- NiMnFe (I4mm): GGA-PBEsol (remark: not the ground state; doubtful: it includes the strain energy of another functional's geometry) formation energy 0.07 eV/atom
- ZrS₂ (P2₁/c), -2.4% biaxial strain parallel to (001): GGA-PBEsol mean electron effective mass 0.46 m_e
- CrAg₂O₄ (Cmcm): LDA hole mass (harmonic mean over directions) 1.129 m_e
- Sn₈CuPd (C222), at the lattice parameters of PdAuSn₈: GGA-PBE density of states within about 0.2 eV of the Fermi level 0.432 states/eV per atom
- L12 PtNi3 (Pm-3m), on the lattice of PtCu3: PW91 density of states within about 0.2 eV of the Fermi level 1.684 states/eV per atom, mean Fermi velocity 2.448 10⁵ m/s, spin polarisation near the Fermi level -72.29 %, largest spin moment on one atom 0.775 μB
- Al₃GaO₆ (R3): PBE+D3(BJ) mean electron effective mass 0.38 m_e
- ZnGeAs₂ (P4̄m2): LDA (remark: doubtful) density of states within about 0.2 eV of the Fermi level 0.052 states/eV per atom
- MoW₂Si₆ (C2/m): MACE-MPA-0 (machine-learned potential) bulk modulus 289 GPa